First-principles data

Within r2SCAN on r2SCAN+rVV10 geometries, a C atom (in a molecule with no bond to the surface; bonded to 3 H and N; one of 8 alike) of intact adsorbed Mo(NMe2)4 on a-SiO₂ with OH coverage of 4.1 nm⁻² (areal coverage of 0.69 per square nanometer) (remark: one small patch, and a learned potential made the glass; the surface is metastable, as it has a lower form; at best metastable, as a reacted form is lower) is found to have an initial-state Bader charge of C (no core hole) of 0.33 e, a final-state Bader charge of C, including the core-hole charge of -0.77 e, a Bader electron gain ΔN of the adsorbate in response to core ionization (overestimates the transferred charge) of 0.06 and a spread of initial-state C 1s binding-energy shifts over like sites (maximum minus minimum) of 0.37 eV.
Within r2SCAN on r2SCAN+rVV10 geometries, a C atom (bonded to 3 H and C) of intact adsorbed EtOH on Ru(0001), with a quarter layer of O in hcp hollows (2×2) (coverage 0.99 per nm²) is found to have an initial-state Bader charge of C (no core hole) of 0.08 e.
Within r2SCAN on r2SCAN+rVV10 geometries, a C atom (bonded to 2 H, C and Ru, and to Mo of the surface) of intact adsorbed RuCpEt(CO)2 on pristine molybdenum (110) substrate (areal coverage of 0.89 per square nanometer) is found to have an initial-state Bader charge of C (no core hole) of -0.23 e, a final-state Bader charge of C, including the core-hole charge of -1.07 e and a Bader electron gain ΔN of the adsorbate in response to core ionization (overestimates the transferred charge) of 0.75.
Within r²SCAN, a C atom (bonded to 6 Ti at 2.04 to 2.16 Å; 4.0 Å from the defect's centre; 2.0 Å into the electrode from the electrode's outer plane) at a C vacancy (2.0 Å into the electrode from the electrode's outer plane) in a stack of metal-insulator-metal stack (monoclinic HfO₂(001), Ti₃AlC(001) electrodes) (remark: one small model of the interface; the stack's own moments are left out) is found to have a ground-state atoms-in-molecules (AIM) charge on C of -2.29 e.
Within r2SCAN on r2SCAN+rVV10 geometries, a C atom (in C5H9O2; bonded to 3 H and C; one of 2 alike) of reacted acetylacetone (enol) (turned into C5H9O2 (with H from the slab, on Si)) on H/Si₀.₅Ge₀.₅(100)-(2×1) with two H per dimer, one on each atom (areal coverage of 0.82 per square nanometer) (remark: one random arrangement of the alloy; other products may be lower) is found to have an initial-state Bader charge of C (no core hole) of 0.03 e, a final-state Bader charge of C, including the core-hole charge of -1.09 e and a Bader electron gain ΔN of the adsorbate in response to core ionization (overestimates the transferred charge) of 0.12.
Within r2SCAN on r2SCAN+rVV10 geometries, a C atom (bonded to 2 H, N and C) of intact adsorbed BuNH2 on a-HfO₂ with OH coverage of 6.7 nm⁻² (areal coverage of 0.84 per square nanometer) (remark: one small patch, and a learned potential made the glass) is found to have an initial-state Bader charge of C (no core hole) of 0.34 e, a final-state Bader charge of C, including the core-hole charge of -0.75 e and a Bader electron gain ΔN of the adsorbate in response to core ionization (overestimates the transferred charge) of 0.12.
A C atom (in CH4Al; bonded to 3 H and Al) of reacted AlMe (turned into CH4Al (with H from the slab, on O)) on α-Al₂O₃ (0001) (hydroxylated, bridging OH: 15.3 nm⁻²) (areal coverage of 0.73 per square nanometer) was studied in r2SCAN on r2SCAN+rVV10 geometries (remark: other products may be lower), where its initial-state Bader charge of C (no core hole) equals -0.70 e, its final-state Bader charge of C, including the core-hole charge equals -1.34 e and its Bader electron gain ΔN of the adsorbate in response to core ionization (overestimates the transferred charge) equals 0.11.
A C atom (bonded to 2 H, C and S) of intact adsorbed EtSH on a-InGaZnO₄ with OH coverage of 6.9 nm⁻² (areal coverage of 0.86 per square nanometer) was studied in r2SCAN on r2SCAN+rVV10 geometries (remark: one small patch, and a learned potential made the glass; the surface is metastable, as it has a lower form), where its initial-state Bader charge of C (no core hole) equals -0.09 e, its final-state Bader charge of C, including the core-hole charge equals -1.08 e and its Bader electron gain ΔN of the adsorbate in response to core ionization (overestimates the transferred charge) equals 0.18.
A C atom (bonded to O and Mo; one of 5 alike) of intact adsorbed Mo(CO)6 on pristine TiN (100) facet (areal coverage of 0.86 per square nanometer) was studied in r2SCAN on r2SCAN+rVV10 geometries (remark: a charge-transfer final state, so the main line may lie higher), where its final-state Bader charge of C, including the core-hole charge equals 0.28 e and its Bader electron gain ΔN of the adsorbate in response to core ionization (overestimates the transferred charge) equals 1.03.
Within r2SCAN on r2SCAN+rVV10 geometries, a C atom (in C5H13AlO; bonded to 3 H and Al; one of 2 alike) of reacted AlMe2(OiPr) (turned into C5H13AlFO (with F from the slab, on Si)) on Si(100)-(2×1):F with F–Si–Si–F dimers (areal coverage of 0.85 per square nanometer) (remark: other products may be lower) is found to have an initial-state Bader charge of C (no core hole) of -0.78 e, a final-state Bader charge of C, including the core-hole charge of -1.35 e and a Bader electron gain ΔN of the adsorbate in response to core ionization (overestimates the transferred charge) of 0.10.
A C atom (in C10H10Co2O4; bonded to H, C and Co, and to Ir of the surface) of reacted dicobalt hexacarbonyl tert-butylacetylene (split into C10H10Co2O4 (on Ir), CO (on Ir and O) and CO2 (with O from the slab, with no bond to the surface)) on Ir(111), with a quarter layer of O in fcc hollows (2×2) (coverage 0.98 per nm²) was studied in r2SCAN on r2SCAN+rVV10 geometries (remark: other products may be lower), where its initial-state Bader charge of C (no core hole) equals -0.29 e, its final-state Bader charge of C, including the core-hole charge equals -1.16 e and its Bader electron gain ΔN of the adsorbate in response to core ionization (overestimates the transferred charge) equals 1.04.
A C atom (in CHO; bonded to H and O, and to Co of the surface) of reacted HCOOH (split into OH (on Si) and CHO (on Co and Si)) on clean CoSi₂(111) with the surface stacking sequence Si/Co/Si (areal coverage of 0.91 per square nanometer) was studied in r2SCAN on r2SCAN+rVV10 geometries (remark: other products may be lower), where its initial-state Bader charge of C (no core hole) equals 0.48 e, its final-state Bader charge of C, including the core-hole charge equals -0.38 e and its Bader electron gain ΔN of the adsorbate in response to core ionization (overestimates the transferred charge) equals 1.11.
Within r2SCAN on r2SCAN+rVV10 geometries, a C atom (in C2H5S; bonded to 2 H, C and S) of reacted EtSH (split into C2H5S (on Al) and H (on N)) on bare AlN(10-10) (coverage 1.08 per nm²) (remark: other products may be lower) is found to have an initial-state Bader charge of C (no core hole) of -0.09 e, a final-state Bader charge of C, including the core-hole charge of -1.06 e and a Bader electron gain ΔN of the adsorbate in response to core ionization (overestimates the transferred charge) of 0.19.
Within r2SCAN on r2SCAN+rVV10 geometries, a C atom (bonded to 2 H, N and C; one of 4 alike) of gaseous tetrakis(ethylmethylamido)zirconium (Zr(NEtMe)4) (single molecule in vacuum) is found to have an initial-state Bader charge of C (no core hole) of 0.44 e and a final-state Bader charge of C, including the core-hole charge of -0.71 e.
Within r2SCAN on r2SCAN+rVV10 geometries, a C atom (bonded to 2 H, N and C; one of 6 alike) of gaseous tris(diethylamido)aluminium (Al(NEt2)3) (single molecule in vacuum) is found to have an initial-state Bader charge of C (no core hole) of 0.46 e, a final-state Bader charge of C, including the core-hole charge of -0.72 e and a spread of initial-state C 1s binding-energy shifts over like sites (maximum minus minimum) of 0.10 eV.
Within r2SCAN on r2SCAN+rVV10 geometries, a C atom (bonded to H, 2 C and Co; one of 5 alike) of intact adsorbed CoCp(CO)2 on pristine rhodium (111) substrate (areal coverage of 1.01 per square nanometer) (remark: at best metastable, as a reacted form is lower) is found to have an initial-state Bader charge of C (no core hole) of -0.08 e, a final-state Bader charge of C, including the core-hole charge of -1.26 e, a Bader electron gain ΔN of the adsorbate in response to core ionization (overestimates the transferred charge) of 0.76 and a spread of initial-state C 1s binding-energy shifts over like sites (maximum minus minimum) of 0.19 eV.
A C atom (in C9H24HfN3; bonded to 3 H and N; one of 3 alike) of the adsorbed product of the step Hf(NEtMe)4 → Hf(NEtMe)3* + NEtMe* on bare Ge(100) p(2×2) surface with tilted dimers (areal coverage of 0.78 per square nanometer) was studied in r2SCAN on r2SCAN+rVV10 geometries (remark: the product may have lower forms), where its initial-state Bader charge of C (no core hole) equals 0.28 e, its final-state Bader charge of C, including the core-hole charge equals -0.82 e, its Bader electron gain ΔN of the adsorbate in response to core ionization (overestimates the transferred charge) equals 0.24 and its spread of initial-state C 1s binding-energy shifts over like sites (maximum minus minimum) equals 0.25 eV.
Within r2SCAN on r2SCAN+rVV10 geometries, a C atom (in C4H11NSi; bonded to 2 H, N and C; one of 2 alike) of reacted SiH3(NEt2) (split into C4H11NSi (on Al and Ru) and 2 × H (on Ru)) on pristine RuAl (110) facet (areal coverage of 1.00 per square nanometer) (remark: other products may be lower) is found to have an initial-state Bader charge of C (no core hole) of 0.32 e, a final-state Bader charge of C, including the core-hole charge of -0.76 e and a Bader electron gain ΔN of the adsorbate in response to core ionization (overestimates the transferred charge) of 0.57.
A C atom (bonded to 3 H and C; one of 4 alike) of intact adsorbed SiH3(NiPr2) on pristine NiAl (110) facet (areal coverage of 1.08 per square nanometer) was studied in r2SCAN on r2SCAN+rVV10 geometries (remark: partly dissociated, with a bond stretched by over 18%; the hole is probably overscreened in this small cell), where its final-state Bader charge of C, including the core-hole charge equals -1.09 e and its Bader electron gain ΔN of the adsorbate in response to core ionization (overestimates the transferred charge) equals 0.40.
Within r2SCAN on r2SCAN+rVV10 geometries, a C atom (bonded to 3 H and Si; one of 3 alike) of intact adsorbed SiMe3(OMe) on bare W(110) (coverage 0.88 per nm²) (remark: the hole is probably overscreened in this small cell; a charge-transfer final state, so the main line may lie higher) is found to have a final-state Bader charge of C, including the core-hole charge of -1.42 e and a Bader electron gain ΔN of the adsorbate in response to core ionization (overestimates the transferred charge) of 0.49.
Within r2SCAN on r2SCAN+rVV10 geometries, a C atom (in C8H10O2Ru; bonded to 2 H, C and Ru; one of 2 alike) of the adsorbed product of the step Ru(dmbd)(CO)3 → Ru(dmbd)(CO)2* + CO (dmbd = 2,3-dimethylbutadiene) on NH₂- and NH-covered beta-phase Si₃N₄(0001) (6.0 and 6.0 per nm², respectively) (areal coverage of 0.67 per square nanometer) (remark: the product may have lower forms) is found to have an initial-state Bader charge of C (no core hole) of -0.12 e, a final-state Bader charge of C, including the core-hole charge of -1.18 e, a Bader electron gain ΔN of the adsorbate in response to core ionization (overestimates the transferred charge) of 0.11 and a spread of initial-state C 1s binding-energy shifts over like sites (maximum minus minimum) of 0.15 eV.
C on Si's site next to interstitial O in 4H-SiC (P63mc) (4H polytype, charge 0, on the Si site with 4 C at 1.88 to 1.89 Å and the C site with 4 Si at 1.88 to 1.90 Å) was studied in r²SCAN, where its Q_C (Bader, single atom at r = 3.5 Å from the defect centre) equals -2.73 e, its Q_C (Bader, single atom at r = 3.6 Å from the defect centre) equals -2.76 e, its Q_C (Bader, single atom at r = 3.7 Å from the defect centre) equals -2.69 e, its Q_C (Bader, single atom at r = 3.9 Å from the defect centre) equals -2.70 e and its Q_Si (Bader, single atom at r = 4.1 Å from the defect centre) equals 2.73 e.
A C atom (bonded to F, and to 2 Si and Ni of the surface) of intact adsorbed CF on bare NiSi(010), in the setting Pnma, whose b is the shortest axis (coverage 0.89 per nm²) was studied in r2SCAN on r2SCAN+rVV10 geometries (remark: the thin slab distorts; the surface is metastable, as it has a lower form; a bond of the surface opens), where its initial-state Bader charge of C (no core hole) equals -0.89 e, its final-state Bader charge of C, including the core-hole charge equals -1.08 e and its Bader electron gain ΔN of the adsorbate in response to core ionization (overestimates the transferred charge) equals 0.93.
Within r2SCAN on r2SCAN+rVV10 geometries, a C atom (in CHO2; bonded to H and 2 O) of reacted HCOOH (split into CHO2 (on Zr) and H (on O)) on pristine monoclinic ZrO₂(1̄11) (areal coverage of 0.75 per square nanometer) (remark: other products may be lower; less sure, as electrons probably drifted into a level that the hole pulls down) is found to have a final-state Bader charge of C, including the core-hole charge of 0.50 e and a Bader electron gain ΔN of the adsorbate in response to core ionization (overestimates the transferred charge) of 0.33.
Within r2SCAN on r2SCAN+rVV10 geometries, a C atom (bonded to 3 H and In; one of 3 alike) of gaseous trimethylindium (InMe3) (single molecule in vacuum) is found to have an initial-state Bader charge of C (no core hole) of -0.38 e and a final-state Bader charge of C, including the core-hole charge of -1.20 e.
Within PBEsol, decohesion at a (0001) layer of interstitial carbon atoms in Co (P6₃/mmc, No. 194) (carbon sheet concentration 4.78/nm², equivalent to 1 in every 4 primitive planar cells, neutral supercell, to be split at an interlayer distance of 1.98 Å, C in the still intact crystal) is found to have a QTAIM atomic charge q(C) of -0.88 e, a minimum C-Co distance of 1.832 Å, a μ(C) of 0.07 μ_B and an expansion perpendicular to the sheet of 0.21 Å.
A C atom (bonded to 3 H and C; one of 4 alike) of gaseous tetrakis(ethylmethylamido)titanium (Ti(NEtMe)4) (isolated molecule) was studied in r2SCAN on r2SCAN+rVV10 geometries, where its initial-state Bader charge of C (no core hole) equals 0.03 e, its final-state Bader charge of C, including the core-hole charge equals -1.06 e and its spread of initial-state C 1s binding-energy shifts over like sites (maximum minus minimum) equals 0.08 eV.